{"formula": "Zn₃InAlSe₆", "sg": "R3", "case": "(0001) biaxial strain, ε = +1.5%", "xc": "MVS", "orientationally averaged effective hole mass (harmonic average) [m_0]": 0.640}
{"formula": "VMoS₂Se₂", "sg": "R3m", "xc": "BEEF-vdW", "magnetic moment per atom [Bohr magnetons per atom]": 0.14}
{"formula": "MoCoSi", "sg": "F4̄3m", "xc": "DFT (PBEsol)", "mean atomic volume [Å³/atom]": 13.8}
{"formula": "MgFe₂B₂", "sg": "I4/mmm", "xc": "r2SCAN meta-GGA", "remark": "not the ground state; doubtful; without LO-TO splitting", "highest-frequency Γ mode without LO–TO splitting [1/cm]": 593}
{"formula": "La4SeS3O4", "sg": "Cm", "xc": "r2SCAN meta-GGA", "conduction-band effective mass [m_0]": 0.56}
{"formula": "NiAu₄", "sg": "I4/mmm", "xc": "vdW-DF-cx", "mean atomic volume [Å³/atom]": 16.1}
{"formula": "Pb₃CdBi", "sg": "P2₁/m", "xc": "DFT (PBEsol)", "computed electronic band gap [eV]": 0.00}
{"formula": "NaBe₂Zn₂P₃", "sg": "C2/m", "case": "ordered R3̄m structure with 67% unlike-atom pairs", "xc": "DFT (PBEsol)", "mean atomic volume [Å³/atom]": 16.3}